DFT results

We ran r2SCAN+rVV10 on a C atom (bonded to 2 F and C, and to N of the surface) of intact adsorbed hexafluorobutadiene on bare AlN(10-10) (coverage 1.08 per nm²) (remark: at best metastable, as a reacted form is lower) and found that its smallest bonded C–F distance is 1.36 Å, its length of the longest carbon–fluorine bond is 1.41 Å, its d(C–C) is 1.57 Å, its d(C–N_surf) is 1.42 Å and its z − z(top heavy atom of the adsorbate-free surface) is 1.5 Å.